{"compound": "CuCoAs", "space_group": "P4/nmm", "system": "Sn substituting for As, 1 in 8", "method": "DFT-PBEsol", "electronic density of states near the Fermi level (within about 0.4 eV) [states/eV per atom]": 0.647, "highest spin magnetic moment among all atomic sites [μB]": 0.000}
{"compound": "tetragonal Sc3ZnAl2", "space_group": "#123", "system": "gallium-on-zinc substitution, 1 in 4", "method": "rev-vdW-DF2", "electronic density of states near the Fermi level (within about 0.4 eV) [states/eV per atom]": 0.567}
{"compound": "CaMgLa4Zn6", "space_group": "I4/mmm", "method": "hybrid DFT (HSE06)", "electronic density of states near the Fermi level (within about 0.4 eV) [states/eV per atom]": 0.623, "highest zone-center phonon frequency of the computed cell [cm⁻¹]": 185.3, "CaLa2Zn3–MgLa2Zn3 mixing energy (P4/mmm endmembers as reference) [meV atom⁻¹]": -4.839}
{"compound": "cubic Rb2AcOsO6", "space_group": "#225", "system": "strontium-on-rubidium substitution, 1 in 8", "method": "SCAN+rVV10", "electronic density of states near the Fermi level (within about 0.4 eV) [states/eV per atom]": 0.536}
{"compound": "Ni", "system": "tungsten substitutional, 3.7% W", "method": "PBEsol+SOC", "electronic density of states near the Fermi level (within about 0.4 eV) [states/eV per atom]": 1.477, "net magnetic moment of the simulation cell (spin only) [μB]": 11.43, "highest spin magnetic moment among all atomic sites [μB]": 0.581, "largest absolute orbital contribution to an atom's magnetic moment [μB]": 0.044}
{"compound": "hexagonal NbWCo6", "space_group": "#187", "method": "DFT (r2SCAN)", "electronic density of states near the Fermi level (within about 0.4 eV) [states/eV per atom]": 0.830}
{"compound": "TiNbC", "space_group": "R3m", "system": "P substituting for C (site 2 of 2), 1 in 8", "method": "r2SCAN+SOC", "electronic density of states near the Fermi level (within about 0.4 eV) [states/eV per atom]": 0.599}
{"compound": "tetragonal CaAg2Ga2", "space_group": "#139", "method": "hybrid DFT (HSE06)", "electronic density of states near the Fermi level (within about 0.4 eV) [states/eV per atom]": 0.423}
{"compound": "rhombohedral Nb3MoS7Se", "space_group": "#160", "system": "neutral vacancy on the sulfur sublattice (site 7 of 7), 36-atom cell", "method": "GFN1-xTB (tight binding)", "electronic density of states near the Fermi level (within about 0.4 eV) [states/eV per atom]": 0.743}
{"compound": "rock-salt InP", "space_group": "Fm-3m", "system": "Ir substituting for In, 6.25% Ir", "method": "MGGAC", "electronic density of states near the Fermi level (within about 0.4 eV) [states/eV per atom]": 0.349}
{"compound": "tetragonal TaIr2Cu", "space_group": "#123", "system": "neutral antisite tantalum on the copper sublattice, 32-atom cell", "method": "hybrid DFT (HSE06)", "electronic density of states near the Fermi level (within about 0.4 eV) [states/eV per atom]": 0.289}
{"compound": "TiNiCo2Al10", "space_group": "I4/mmm", "method": "hybrid DFT (HSE06)", "electronic density of states near the Fermi level (within about 0.4 eV) [states/eV per atom]": 0.254}